Calculated properties

otherwise H-covered Si(001) with a (2×1) reconstruction, reaction Si2H5* + H* → SiH2* + SiH4(g) (elimination from an adsorbed fragment; the group's SiH3 leaves with the other site's H) at neighbouring atoms of two dimers in one row (Si-Si2H5 and Si-H), A = 2.36 nm² per surface cell
functional: RPBE//r2SCAN+rVV10
remark: not checked against measurements
reaction energy (to the separated products): 0.93 eV
reaction energy (to the adsorbed products, before desorption): 1.11 eV
desorption energy of the gaseous product: -0.18 eV

on-surface decomposition Al(N(CH3)3)* → Al* + N(CH3)3* over Al/Sc-terminated Al3Sc(111)
functional: r2SCAN+rVV10//rev-vdW-DF2
remark: this method puts whole depositions too far uphill
reaction energy (each species adsorbed separately): 0.16 eV

4H-SiC(000-1) with bilayer-height steps and H termination away from the reaction site, reaction SiH2Cl2(g) → SiHCl2* + H* (dissociative adsorption) at two neighbouring atoms of a step's edge (bare Si and bare Si), A = 2.62 nm² per surface cell
functional: rev-vdW-DF2//r2SCAN+rVV10
remark: not checked against measurements; a structure isn't fully relaxed; its electronic state is in doubt
reaction energy (from the separated reactants to the product): -3.11 eV

amorphous SiO2 with 4.1 OH per nm², carrying the product of O-H* + Ru(EtCp)(dmpd) → O-Ru(EtCp)* + Hdmpd, reaction Ru(EtCp)* + H2 → RuH* + EtCpH, A = 1.45 nm² per cell
functional: optB88-vdW//r2SCAN+rVV10
remark: not checked against measurements; one patch of a glass that a learned potential made; the precursor's own reaction is doubtful; the reference surface isn't in its lowest form; the reference surface relaxed to a lower form; the slab has a lower form
reaction energy (from the separated reactants to the adsorbed products): -0.01 eV

the reaction cyclo[CCHCHCHCH]* → CHCHCHCCH* on Hf/N-terminated HfN(100)
functional: RPBE//rev-vdW-DF2
remark: not checked against measurements; the program warned about an electronic state
reaction energy (each species adsorbed separately): 0.91 eV

reaction chain-C6* → 2 CCC* on Si-terminated PtSi(011) (axes b < a < c), chain-C6: a chain of bare carbon atoms
functional: rev-vdW-DF2
remark: not checked against measurements; the surface itself rearranges
reaction energy (each species adsorbed separately): 1.21 eV

the reaction CH3N(CH2)CCH2* → CH2CN(CH2)CH2* + H* on Si-terminated NiSi2(111)
functional: rev-vdW-DF2
remark: not checked against measurements
reaction energy (each species adsorbed separately): 0.17 eV

Al(CH3)I2* → AlI2* + CH3* on Cu(111)
functional: optB88-vdW//rev-vdW-DF2
remark: this method puts whole depositions too far uphill
reaction energy (each species adsorbed separately): 1.07 eV

HCHO(ads) → CH2(ads) + O(ads) on the Ni(111) surface
functional: r2SCAN+rVV10//rev-vdW-DF2
remark: not checked against measurements
reaction energy (each species adsorbed separately): -0.55 eV

elementary step CH3CH* + O* → CH2CH* + OH* on Ir(211)
functional: rev-vdW-DF2
remark: not checked against measurements
reaction energy (each species adsorbed separately): -0.27 eV

dissociation of Al(N(CH3)2)2(Cp)* into Al(N(CH3)2)(Cp)* and N(CH3)2* on Al/Rh-terminated RhAl(110)
functional: rev-vdW-DF2
remark: this method puts whole depositions too far uphill
reaction energy (each species adsorbed separately): 0.04 eV

the reaction ring-C5* → CCCCC* on Mo(110), ring-C5: a ring of bare carbon atoms
functional: RPBE//rev-vdW-DF2
remark: not checked against measurements
reaction energy (each species adsorbed separately): -1.28 eV